Relaxed structures from a DFT study of a Si vacancy near the interface of SiO2 on Si(111)

They can include metastable forms and reference structures, such as a clean host or a free molecule. Learned potentials proposed many of the starting structures, and made any amorphous part.

A periodic cell (H6O85Si181, charge +1, net moment 1 μB), relaxed in r2SCAN:
272
Lattice="11.5491 0 0 0 13.3358 0 -0.2515 0.7446 30.4363" pbc="T T T"
Si 9.696 3.234 0.468
Si 7.509 0.178 0.635
Si 11.146 0.735 0.623
Si 5.625 10.274 0.649
Si 9.609 10.301 0.624
Si 0.018 6.862 0.701
Si 3.704 6.914 0.721
Si 1.769 10.433 0.705
Si 3.733 0.348 0.84
Si 5.707 3.628 0.813
Si 7.7 6.727 0.823
Si 1.964 3.346 1.088
Si 7.654 9.106 1.303
Si 7.656 2.424 1.383
Si 9.716 5.562 1.421
Si 3.692 9.199 1.448
Si 9.498 12.54 1.436
Si 1.656 12.749 1.436
Si 1.865 5.693 1.546
Si 11.494 9.14 1.453
Si 5.629 12.451 1.515
Si 5.673 5.844 1.571
Si 3.954 2.441 1.835
Si 0.272 2.583 3.532
Si 7.693 9.165 3.707
Si 7.777 2.477 3.755
Si 9.686 5.765 3.783
Si -0.022 9.164 3.804
Si 3.827 9.185 3.803
Si 9.606 12.534 3.781
Si 1.875 12.558 3.797
Si 1.939 5.82 3.887
Si 5.758 5.841 3.899
Si 5.749 12.501 3.856
Si 3.945 2.486 4.109
Si 9.803 1.461 4.431
Si 9.605 8.023 4.543
Si 0.041 4.668 4.624
Si 7.726 4.706 4.565
Si 1.916 8.066 4.597
Si 5.773 8.091 4.589
Si -0.028 11.4 4.578
Si 3.797 11.41 4.593
Si 7.697 11.378 4.571
Si 1.946 1.402 4.688
Si 5.9 1.362 4.689
Si 3.861 4.743 4.728
Si 9.685 1.411 6.847
Si 7.711 4.714 6.928
Si 9.606 8.037 6.923
Si 1.913 8.05 6.949
Si 5.77 8.074 6.95
Si -0.028 11.387 6.938
Si 7.695 11.374 6.933
Si 1.919 1.377 7.027
Si 5.827 1.363 7.02
Si 0.01 4.702 6.973
Si 3.852 4.73 7.05
Si 3.815 11.39 6.96
Si 7.774 0.264 7.716
Si 9.628 3.601 7.728
Si -0.009 6.937 7.731
Si 7.684 6.938 7.741
Si 1.889 10.269 7.739
Si 5.76 10.293 7.744
Si 9.612 10.26 7.738
Si -0.018 0.264 7.763
Si 3.865 0.27 7.777
Si 1.922 3.604 7.794
Si 5.803 3.605 7.754
Si 3.846 6.966 7.763
Si -0.045 0.256 10.123
Si 3.839 0.269 10.138
Si 7.716 0.255 10.079
Si 1.905 3.603 10.134
Si 5.79 3.603 10.096
Si 9.607 3.605 10.08
Si -0.012 6.941 10.094
Si 3.833 6.947 10.108
Si 7.673 6.941 10.111
Si 1.875 10.254 10.093
Si 5.753 10.28 10.104
Si 9.603 10.269 10.108
Si -0.036 2.489 10.885
Si 3.86 2.52 10.884
Si 7.708 2.47 10.878
Si 1.915 5.83 10.906
Si 5.746 5.817 10.903
Si 9.615 5.836 10.871
Si -0.041 9.146 10.936
Si 3.817 9.172 10.872
Si 7.682 9.171 10.905
Si 1.894 12.471 10.876
Si 5.782 12.498 10.907
Si 9.59 12.48 10.955
Si -0.05 2.488 13.228
Si 3.855 2.544 13.229
Si 7.702 2.464 13.226
Si 9.616 5.84 13.222
Si 3.795 9.161 13.211
Si 1.865 12.45 13.221
Si 1.911 5.821 13.265
Si 5.723 5.801 13.262
Si -0.071 9.134 13.315
Si 7.673 9.172 13.27
Si 5.75 12.493 13.275
Si 9.54 12.488 13.329
Si 1.925 1.376 13.846
Si 7.703 4.701 13.934
Si 5.731 8.05 13.947
Si 5.758 1.405 14.02
Si -0.021 4.708 14.022
Si 1.899 8.04 14.05
Si 3.81 11.368 14.018
Si 9.607 1.388 14.127
Si 9.542 8.019 14.145
Si -0.081 11.373 14.073
Si 3.806 4.731 14.181
Si 7.624 11.361 14.187
Si 1.942 1.345 16.129
Si 7.709 4.659 16.248
Si 5.7 8.039 16.262
Si 5.728 1.409 16.361
Si -0.011 4.716 16.37
Si 1.884 8.034 16.4
Si 3.753 11.347 16.365
Si 11.382 11.361 16.429
Si 9.609 1.405 16.523
Si 9.481 7.951 16.55
Si 3.783 4.727 16.625
Si 7.547 11.338 16.607
Si 3.815 13.586 17.042
Si 1.783 10.274 17.097
Si 0.082 13.621 17.071
Si 1.822 3.453 17.158
Si 5.819 3.637 17.155
Si 7.45 6.787 17.177
Si -0.029 6.927 17.186
Si 7.612 13.645 17.205
Si 9.63 3.68 17.252
Si 3.858 7.046 17.3
Si 5.563 10.149 17.287
Si 9.488 10.181 17.323
H 3.775 13.62 18.522
O 0.55 0.455 18.649
O 1.516 3.004 18.731
O 6.889 6.458 18.717
O 1.678 10.302 18.726
O 7.394 0.523 18.825
O 6.166 3.855 18.76
O 9.734 3.911 18.888
O 4.125 7.425 18.904
O 5.239 9.833 18.893
O 9.509 10.029 18.971
Si 0.171 6.818 19.521
Si 1.189 1.642 19.555
Si 6.55 5.156 19.662
H 1.213 5.837 19.902
Si 4.532 8.703 19.857
O 10.252 6.276 20.049
O 0.596 8.291 20.108
Si 9.518 4.825 20.227
Si 1.619 9.559 20.155
O 7.907 11.707 20.201
Si 7.994 13.319 20.215
O 2.533 1.104 20.267
O 9.53 13.78 20.337
Si 8.863 10.417 20.406
O 7.924 4.912 20.474
O 3.141 9.173 20.534
O 0.108 1.92 20.716
O 5.278 5.323 20.661
O 7.977 9.23 21.043
O 5.534 8.43 21.116
O 1.111 10.655 21.213
Si 10.63 0.891 21.428
O 10.037 10.739 21.443
O 7.209 0.613 21.452
O 10.131 4.158 21.542
O 4.742 1.444 21.557
Si 3.142 1.478 21.708
O -0.139 12.909 21.927
Si 6.698 9.12 22.033
Si -0.122 11.297 22.015
O 2.636 2.958 22.148
Si 5.127 5.469 22.272
Si 5.98 0.898 22.431
O 9.986 1.758 22.639
O 1.322 6.806 22.614
O 6.268 10.578 22.576
O 6.572 6.055 22.671
O 3.877 6.412 22.723
O 2.639 13.765 22.843
Si 10.378 3.322 22.89
H 0.551 7.221 23.007
O 5.034 4.071 23.082
O 5.524 12.915 23.203
O 0.355 3.423 23.324
O 7.076 8.369 23.434
O 0.004 10.833 23.541
O 6.424 1.946 23.565
Si 1.928 3.375 23.554
Si 2.51 6.324 23.611
Si 6.002 11.532 23.845
Si 6.967 6.861 23.998
O 9.562 3.943 24.118
O 2.401 4.795 24.094
Si 5.84 3.28 24.238
Si 2.246 0.676 24.404
O 8.369 6.299 24.601
O 2.3 2.265 24.671
O 0.732 13.541 24.658
O 7.098 4.063 24.847
O 4.791 11.025 24.778
O 7.301 11.739 24.81
H 9.831 13.076 24.894
Si 8.541 4.737 25.05
O 2.382 7.147 25.011
Si 0.697 10.545 24.957
O 2.277 10.842 24.972
O 5.746 6.591 25.053
O 0.547 8.979 25.264
O 3.29 13.222 25.352
O 4.838 2.995 25.479
Si 3.53 11.636 25.582
Si 11.094 13.012 25.627
O -0.03 11.494 26.042
Si 1.45 7.919 26.08
Si 7.481 11.915 26.416
O 8.985 4.67 26.6
Si 5.701 6.299 26.653
O 7.345 13.466 26.848
O 0.332 7.093 26.939
O 8.902 11.277 26.876
O 10.999 13.89 26.966
Si 4.984 3.336 27.059
O 5.767 4.759 27.144
O 7.001 7.109 27.131
O 2.417 8.603 27.193
O 6.345 11.079 27.175
O 3.762 11.426 27.176
O 4.318 6.834 27.254
O 8.434 2.335 27.646
O 10.894 3.14 27.56
O 5.838 2.154 27.749
Si 9.37 3.635 27.776
O 10.621 9.347 27.767
Si 7.214 1.332 27.921
O 3.57 3.449 27.851
Si -0.065 1.693 27.976
O 1.538 1.811 27.982
Si 3.686 8.072 28.047
Si 5.011 10.805 28.002
O 9.459 7.021 28.069
Si 10.899 7.758 28.051
Si 9.315 10.268 28.073
O 4.805 9.217 28.174
Si 7.969 7.616 28.286
O 8.089 9.228 28.327
Si 2.604 2.636 28.865
O 9.237 4.245 29.278
O 7.282 0.76 29.429
O 10.932 1.263 29.435
O 9.519 11.137 29.419
O 0.019 7.589 29.509
O 3.275 7.591 29.526
O 5.167 11.409 29.488
H 1.544 11.137 29.649
O 3.497 1.556 29.684
O 7.292 7.136 29.656
H 5.246 4.364 29.779
O 1.746 3.603 29.918

A periodic cell (H6O85Si181, charge +2), relaxed in r2SCAN:
272
Lattice="11.5491 0 0 0 13.3358 0 -0.2515 0.7446 30.4363" pbc="T T T"
Si 9.193 3.813 0.405
Si 7.652 0.162 0.593
Si 0.054 6.927 0.626
Si 5.644 10.317 0.646
Si 9.649 10.308 0.629
Si 2.392 3.646 0.736
Si 3.782 6.958 0.686
Si 1.862 10.327 0.675
Si 3.853 0.356 0.763
Si 5.727 3.635 0.793
Si 7.635 6.865 0.784
Si 11.502 0.515 1.056
Si 7.651 9.184 1.314
Si 7.655 2.39 1.402
Si 9.661 5.842 1.448
Si 11.53 9.149 1.448
Si 1.898 5.798 1.511
Si 3.767 9.185 1.49
Si 5.736 12.488 1.505
Si 9.593 12.516 1.503
Si 1.906 12.562 1.48
Si 5.69 5.841 1.566
Si 3.976 2.414 1.82
Si -0.01 2.214 3.445
Si 7.653 9.086 3.719
Si 7.699 2.414 3.79
Si 9.629 5.715 3.797
Si 3.807 9.08 3.834
Si 11.512 9.082 3.805
Si 1.922 12.412 3.835
Si 9.555 12.396 3.842
Si 1.89 5.703 3.853
Si 5.72 5.772 3.895
Si 5.735 12.431 3.858
Si 3.837 2.426 4.092
Si -0.029 4.472 4.454
Si 1.846 1.284 4.619
Si 9.632 1.294 4.551
Si 7.673 4.642 4.572
Si 1.874 7.957 4.598
Si 5.748 8.001 4.612
Si 9.577 7.967 4.561
Si -0.036 11.309 4.592
Si 3.818 11.296 4.64
Si 7.646 11.274 4.607
Si 5.798 1.296 4.682
Si 3.817 4.671 4.716
Si 9.604 1.317 6.929
Si -0.036 4.578 6.864
Si 7.673 4.651 6.938
Si 1.88 7.966 6.949
Si 9.578 7.972 6.936
Si 1.855 1.306 6.985
Si 5.77 1.303 7.019
Si 3.808 4.663 7.042
Si 5.742 7.999 6.973
Si -0.045 11.31 6.952
Si 3.806 11.309 6.994
Si 7.66 11.292 6.965
Si 9.587 3.531 7.72
Si -0.045 6.826 7.68
Si 1.865 10.188 7.743
Si 7.692 13.516 7.747
Si 3.807 0.205 7.759
Si 1.87 3.53 7.758
Si 5.757 3.543 7.751
Si 3.811 6.892 7.768
Si 7.656 6.87 7.752
Si 5.734 10.209 7.779
Si 9.588 10.191 7.752
Si -0.061 13.522 7.77
Si 1.867 3.547 10.112
Si 5.756 3.549 10.097
Si 9.581 3.552 10.077
Si -0.038 6.858 10.065
Si 3.805 6.886 10.116
Si 7.65 6.881 10.124
Si 1.854 10.188 10.097
Si 5.729 10.216 10.133
Si 9.581 10.208 10.121
Si -0.074 13.531 10.132
Si 7.667 13.528 10.104
Si 3.798 13.552 10.13
Si -0.067 2.433 10.875
Si 7.674 2.417 10.868
Si 3.817 2.467 10.867
Si 1.884 5.768 10.902
Si 5.716 5.76 10.905
Si 9.59 5.775 10.871
Si -0.065 9.07 10.916
Si 3.788 9.108 10.883
Si 7.658 9.11 10.915
Si 1.86 12.408 10.872
Si 5.732 12.438 10.917
Si 9.554 12.423 10.953
Si -0.069 2.446 13.221
Si 7.679 2.421 13.22
Si 3.823 2.504 13.218
Si 9.602 5.791 13.225
Si 3.776 9.115 13.225
Si 1.842 12.402 13.219
Si 1.891 5.779 13.272
Si 5.703 5.756 13.267
Si -0.086 9.079 13.305
Si 7.654 9.123 13.278
Si 5.72 12.447 13.288
Si 9.517 12.443 13.329
Si 1.897 1.329 13.834
Si 7.681 4.656 13.926
Si 5.725 1.367 14
Si -0.037 4.662 14.026
Si 5.709 8.004 13.956
Si 3.778 11.325 14.026
Si 9.585 1.347 14.112
Si 1.88 8 14.062
Si 9.526 7.972 14.134
Si -0.107 11.322 14.054
Si 3.783 4.688 14.18
Si 7.602 11.314 14.185
Si 1.925 1.313 16.119
Si 7.701 4.632 16.24
Si 5.707 1.389 16.341
Si 5.693 8.013 16.275
Si -0.008 4.682 16.378
Si 1.881 8.022 16.421
Si 3.732 11.326 16.377
Si 11.367 11.331 16.414
Si 9.601 1.383 16.508
Si 9.482 7.918 16.535
Si 3.778 4.703 16.634
Si 7.546 11.301 16.61
Si 3.796 13.568 17.039
Si 1.758 10.268 17.122
Si 0.062 13.59 17.06
Si 7.596 13.62 17.15
Si 1.827 3.414 17.159
Si 5.813 3.613 17.154
Si 9.621 3.659 17.242
Si 7.454 6.762 17.163
Si -0.033 6.9 17.172
Si 3.848 7.027 17.318
Si 5.547 10.134 17.278
Si 9.492 10.138 17.324
H 3.742 13.627 18.521
O 0.527 13.752 18.642
O 1.561 2.939 18.733
O 6.925 6.429 18.714
O 7.368 0.522 18.766
O 6.165 3.833 18.76
O 1.613 10.356 18.752
O 9.73 3.908 18.877
O 4.116 7.427 18.921
O 5.209 9.843 18.886
O 9.557 9.948 18.975
Si 0.133 6.843 19.506
Si 1.155 1.6 19.558
Si 6.569 5.133 19.654
H 1.163 5.867 19.931
Si 4.495 8.727 19.856
O 10.2 6.308 20.008
O 7.925 11.657 20.045
O 0.541 8.324 20.088
Si 7.96 13.265 20.131
Si 9.522 4.834 20.207
Si 1.565 9.589 20.171
O 9.472 13.772 20.325
O 2.43 1.02 20.363
Si 8.88 10.396 20.377
O 7.928 4.867 20.49
O 3.095 9.194 20.52
O 5.295 5.34 20.648
O 0.029 1.943 20.659
O 5.495 8.499 21.131
O 7.96 9.257 21.057
O 1.062 10.647 21.282
Si 10.563 0.924 21.4
O 7.101 13.771 21.365
O 10.213 4.222 21.517
O 10.001 10.785 21.457
O 4.658 1.359 21.597
Si 3.064 1.455 21.774
O -0.178 12.968 21.93
Si 6.666 9.196 22.028
Si -0.165 11.355 22.046
O 2.664 2.989 22.134
Si 5.146 5.538 22.246
Si 5.976 0.895 22.383
O 1.371 7.028 22.517
O 9.905 1.818 22.589
O 6.596 6.128 22.64
O 6.239 10.668 22.566
O 3.9 6.491 22.686
Si 10.411 3.348 22.847
H 0.59 7.441 22.891
O 2.514 13.848 22.994
O 5.037 4.162 23.099
O 6.584 2.076 23.289
O 0.382 3.281 23.311
O 7.042 8.456 23.442
O 5.575 13.037 23.367
Si 1.951 3.444 23.522
Si 2.503 6.457 23.524
O -0.065 11.002 23.613
Si 6.01 11.586 23.871
O 2.285 4.931 23.97
Si 6.981 6.934 23.968
Si 5.97 3.31 24.099
O 9.677 4.069 24.08
Si 2.276 0.854 24.574
O 8.389 6.388 24.588
O 2.433 2.454 24.716
O 7.196 4.113 24.745
O 4.79 11.098 24.811
O 7.334 11.71 24.82
O 2.383 7.261 24.943
Si 8.613 4.819 24.987
O 5.761 6.638 25.021
Si 0.68 10.729 25.004
O 2.251 11.07 24.953
O 0.782 13.846 25.081
O 0.589 9.152 25.302
H 9.887 13.403 25.271
O 5.076 2.841 25.365
O 3.37 13.37 25.449
Si 3.545 11.763 25.599
Si 1.473 8.021 26.032
Si 11.147 13.208 25.984
O -0.004 11.637 26.162
Si 7.526 11.956 26.404
O 9.048 4.697 26.551
Si 5.726 6.301 26.602
O 7.472 13.528 26.789
Si 5.141 3.28 26.91
O 0.34 7.172 26.861
O 8.934 11.305 26.877
O 5.836 4.743 27.025
O 7.016 7.109 27.116
O 2.461 8.625 27.174
O 6.369 11.217 27.23
O 3.756 11.466 27.186
O 4.35 6.806 27.253
O 10.999 13.892 27.469
O 3.679 3.351 27.589
O 8.52 2.388 27.723
O 5.952 2.168 27.754
O 10.922 3.243 27.784
Si 9.384 3.732 27.784
O 10.642 9.394 27.784
Si 7.32 1.34 27.905
O 9.471 7.068 28.029
Si 10.915 7.799 27.992
Si 3.743 8.091 27.994
Si 5.017 10.838 27.98
O 1.562 1.869 28.073
O 4.874 9.232 28.069
Si 9.328 10.303 28.073
Si 7.978 7.656 28.249
Si -0.026 1.829 28.308
O 8.095 9.265 28.305
Si 2.781 2.676 28.719
O 9.11 4.463 29.239
O 0.044 7.575 29.448
O 9.521 11.166 29.428
O 7.385 14.048 29.399
O 3.348 7.652 29.499
O 5.108 11.386 29.496
O 3.611 1.616 29.627
O 2.117 3.901 29.628
O 7.304 7.183 29.635
H 1.632 11.046 29.62
H 5.285 4.325 29.753
O 11.177 1.749 29.913

A periodic cell (H6O85Si181, charge +2), relaxed in r2SCAN:
272
Lattice="11.5491 0 0 0 13.3358 0 -0.2515 0.7446 30.4363" pbc="T T T"
Si 9.51 3.602 0.432
Si 7.747 0.197 0.615
Si 2.042 3.482 0.665
Si 0.056 6.844 0.68
Si 3.772 6.901 0.712
Si 1.863 10.227 0.668
Si 9.647 10.246 0.657
Si 5.647 10.312 0.671
Si 3.78 0.376 0.752
Si 5.694 3.552 0.791
Si 7.643 6.811 0.811
Si 11.505 2.381 0.863
Si 7.634 9.142 1.338
Si 7.681 2.442 1.386
Si 9.645 5.754 1.433
Si 1.876 12.425 1.444
Si 1.922 5.703 1.5
Si 3.791 9.131 1.501
Si 11.528 9.071 1.454
Si 9.69 12.435 1.491
Si 5.738 12.499 1.49
Si 5.688 5.778 1.56
Si 3.843 2.475 1.752
Si 11.498 2.318 3.489
Si 7.646 9.089 3.731
Si 7.677 2.408 3.763
Si 1.883 5.706 3.842
Si 9.618 5.724 3.786
Si 3.796 9.083 3.841
Si 11.504 9.075 3.809
Si 1.891 12.409 3.787
Si 5.728 12.44 3.839
Si 9.581 12.403 3.814
Si 5.704 5.756 3.887
Si 3.809 2.419 4.03
Si 9.618 1.309 4.541
Si 11.511 4.521 4.506
Si 1.822 1.294 4.58
Si 7.673 4.638 4.576
Si 1.871 7.949 4.605
Si 5.741 7.995 4.619
Si 9.569 7.964 4.569
Si -0.034 11.301 4.601
Si 3.81 11.309 4.628
Si 7.649 11.291 4.595
Si 5.776 1.312 4.661
Si 3.801 4.658 4.714
Si 9.587 1.319 6.916
Si -0.05 4.602 6.893
Si 7.66 4.651 6.936
Si 9.568 7.976 6.942
Si 1.834 1.304 6.953
Si 5.748 1.307 7
Si 3.796 4.657 7.037
Si 1.87 7.97 6.954
Si 5.73 7.997 6.976
Si -0.053 11.311 6.957
Si 3.793 11.317 6.985
Si 7.651 11.302 6.956
Si 7.678 0.192 7.747
Si 9.58 3.534 7.731
Si -0.05 6.839 7.711
Si 3.791 0.216 7.758
Si 11.477 0.193 7.77
Si 1.862 3.527 7.76
Si 5.749 3.545 7.757
Si 3.802 6.89 7.775
Si 7.651 6.872 7.764
Si 1.862 10.192 7.753
Si 5.729 10.216 7.778
Si 9.58 10.198 7.758
Si 1.855 3.547 10.112
Si 5.744 3.551 10.101
Si 9.567 3.553 10.084
Si -0.049 6.869 10.085
Si 3.793 6.887 10.122
Si 7.638 6.883 10.133
Si 1.844 10.194 10.105
Si 5.717 10.22 10.133
Si 9.569 10.214 10.125
Si 7.649 13.533 10.103
Si 11.462 13.537 10.13
Si 3.782 13.557 10.129
Si -0.074 2.438 10.89
Si 7.665 2.422 10.885
Si 3.811 2.473 10.883
Si 1.878 5.771 10.919
Si 5.709 5.764 10.922
Si 9.584 5.779 10.891
Si -0.07 9.081 10.938
Si 3.783 9.113 10.897
Si 7.651 9.116 10.928
Si 1.851 12.417 10.885
Si 5.722 12.446 10.928
Si 9.544 12.431 10.962
Si 7.665 2.425 13.233
Si -0.08 2.452 13.233
Si 3.81 2.512 13.231
Si 9.593 5.794 13.242
Si 3.767 9.121 13.238
Si 1.828 12.408 13.23
Si 1.882 5.784 13.287
Si 5.69 5.761 13.284
Si -0.097 9.086 13.322
Si 7.644 9.128 13.29
Si 5.707 12.452 13.299
Si 9.502 12.45 13.337
Si 1.891 1.336 13.859
Si 5.716 1.375 14.025
Si 7.676 4.662 13.95
Si 5.704 8.011 13.983
Si 3.769 11.334 14.046
Si 9.58 1.355 14.131
Si -0.039 4.667 14.053
Si 1.877 8.01 14.09
Si -0.115 11.332 14.078
Si 3.778 4.695 14.213
Si 9.52 7.979 14.158
Si 7.596 11.319 14.208
Si 1.914 1.316 16.142
Si 7.689 4.636 16.261
Si 5.682 8.019 16.301
Si 5.691 1.399 16.362
Si -0.011 4.687 16.404
Si 1.867 8.035 16.45
Si 3.719 11.336 16.394
Si 11.349 11.335 16.433
Si 9.589 1.393 16.522
Si 9.474 7.917 16.555
Si 7.541 11.305 16.632
Si 3.765 4.711 16.666
Si 0.057 13.595 17.089
Si 3.789 13.577 17.073
Si 1.824 3.411 17.204
Si 5.811 3.623 17.193
Si 7.45 6.769 17.199
Si -0.035 6.907 17.208
Si 1.749 10.287 17.163
Si 7.591 13.63 17.168
Si 9.62 3.674 17.273
Si 5.542 10.148 17.305
Si 3.843 7.045 17.361
Si 9.492 10.135 17.364
H 3.73 13.637 18.555
O 6.924 6.434 18.743
O 0.513 13.751 18.667
O 7.359 0.532 18.776
O 1.565 2.923 18.769
O 6.166 3.845 18.794
O 1.589 10.395 18.787
O 9.723 3.931 18.901
O 5.19 9.868 18.906
O 4.11 7.453 18.956
O 9.573 9.924 19.007
Si 0.123 6.87 19.547
Si 1.136 1.59 19.604
Si 6.566 5.144 19.698
Si 4.479 8.76 19.893
H 1.155 5.899 19.975
O 10.186 6.333 20.026
O 7.95 11.651 20
O 0.521 8.359 20.104
Si 7.946 13.254 20.139
Si 9.524 4.853 20.241
Si 1.542 9.626 20.212
O 2.384 0.987 20.423
Si 8.885 10.397 20.405
O 9.441 13.792 20.357
O 7.93 4.877 20.524
O 3.074 9.228 20.538
O -0.009 1.953 20.671
O 5.287 5.358 20.675
O 7.944 9.279 21.083
O 5.479 8.548 21.162
O 1.038 10.675 21.328
Si 10.527 0.949 21.438
O 7.045 13.691 21.36
O 10.243 4.245 21.531
O 9.989 10.801 21.496
O 4.618 1.282 21.627
Si 3.033 1.427 21.834
O 11.334 12.993 21.971
Si 6.652 9.242 22.066
Si 11.363 11.382 22.11
O 2.679 2.981 22.151
Si 5.131 5.581 22.277
Si 5.972 0.896 22.394
O 1.352 7.103 22.523
O 9.865 1.86 22.609
O 6.578 6.193 22.644
O 6.233 10.725 22.58
O 3.874 6.531 22.689
Si 10.424 3.374 22.873
H 0.583 7.516 22.922
O 5.023 4.215 23.14
O 2.465 13.863 23.075
O 6.613 2.157 23.151
O 0.396 3.226 23.311
Si 1.958 3.454 23.533
Si 2.474 6.498 23.527
O 7.021 8.504 23.476
O 5.643 13.105 23.475
O -0.081 11.044 23.677
O 2.233 4.966 23.928
Si 6.027 11.616 23.916
Si 6.974 6.973 23.99
Si 6.013 3.33 24.061
O 9.738 4.151 24.092
O 8.393 6.433 24.585
Si 2.28 0.9 24.665
O 2.469 2.504 24.744
O 7.243 4.142 24.678
O 4.783 11.13 24.822
O 7.358 11.673 24.851
Si 8.636 4.866 24.992
O 5.757 6.66 25.035
O 2.354 7.282 24.95
O 2.243 11.137 24.982
Si 0.676 10.784 25.074
O 0.804 13.928 25.238
O 5.184 2.758 25.322
O 0.599 9.203 25.362
H 9.914 13.491 25.443
O 3.395 13.408 25.505
Si 3.552 11.796 25.636
Si 1.466 8.04 26.067
O 0.015 11.691 26.245
Si 11.175 13.277 26.151
Si 7.551 11.922 26.438
O 9.043 4.729 26.551
Si 5.731 6.275 26.611
O 7.502 13.49 26.822
Si 5.19 3.221 26.868
O 0.339 7.176 26.882
O 8.955 11.262 26.898
O 5.845 4.704 26.962
O 7.035 7.053 27.131
O 2.479 8.611 27.197
O 6.38 11.19 27.246
O 3.77 11.46 27.211
O 4.361 6.776 27.277
O 3.712 3.263 27.484
O 8.558 2.38 27.622
O 11.025 13.928 27.653
O 5.995 2.143 27.754
O 10.921 3.299 27.806
Si 9.367 3.758 27.794
O 10.655 9.366 27.837
Si 7.377 1.338 27.905
Si 10.924 7.768 28.043
Si 3.757 8.064 28.018
Si 5.029 10.813 27.999
O 1.568 1.932 28.1
O 9.482 7.037 28.072
O 4.887 9.209 28.069
Si 9.327 10.258 28.101
Si 7.981 7.611 28.275
O 8.091 9.222 28.298
Si -0.003 1.928 28.42
Si 2.83 2.72 28.695
O 9.005 4.435 29.232
O 7.472 0.76 29.419
O 2.299 4.013 29.54
O 0.055 7.529 29.491
O 3.359 7.644 29.52
O 9.488 11.12 29.457
O 5.119 11.356 29.515
O 3.616 1.619 29.617
H 1.649 10.927 29.615
H 5.29 4.313 29.747
O 7.281 7.174 29.654
O 11.268 1.969 30.055
